Computed values

| crystal | space group | case | theory | remark | lowest ω_opt(Γ) (< 0 if imaginary) [cm-1] |
|---|---|---|---|---|---|
| D019 GaTi3 | - | - | PET-OMat-S (machine-learned potential) | - | 95.86 |
| SrZrPd2Bi2 | R3m | - | PET-OMat-S (machine-learned potential) | - | 49.91 |
| FeScLa2O6 | P-6m2 | - | SevenNet-0 (machine-learned potential) | not the ground state | 64.72 |
| WSSe | - | 2D sheet, +2% biaxial strain in its plane | PET-OMat-S+D3(BJ) (machine-learned potential) | - | 196.1 |
| Sn2Si2CGe3 | Cmm2 | - | SevenNet-l3i5 (machine-learned potential) | - | 54.26 |
| Bi3Y4Sb | Pm-3m | +4.5% shear strain between [110] and [001] | optB88-vdW | - | 50.91 |
| Ba2ScTaO6 | Pmm2 | -3% biaxial strain in the (010) plane | DFT (PBEsol) | - | 84.82 |
| monoclinic nickel diphosphide | - | - | DFT (r2SCAN) | - | 120.0 |